O vacancy with added 2 H near the interface of nitrided SiO2 on the polar faces of 4H-SiC, 0.6 Å into nitrided a-SiO2 from interface 2 (C-face 4H-SiC(000-1)/SiO2) | hybrid DFT (HSE06) (remark: one site in one model; the passivant doesn't stay bonded at the defect) | net spin magnetic moment in charge state +2 0.00 μB
an O vacancy with added H near the interface of Al2SiO5 on GaN(0001), 1.1 Å into the amorphous Al2SiO5 from interface 2, the N face, (000-1), of GaN against Al2SiO5 | hybrid DFT (HSE06) (remark: one site in one model; the passivant doesn't stay bonded at the defect; its depth differs with its charge) | net spin magnetic moment in charge state +3 0.00 μB | nearest-neighbour distance of the H atom (H–N), q = +3 1.016 Å | net atomic charge on the H atom from IAO population analysis, charge state +3 0.30 e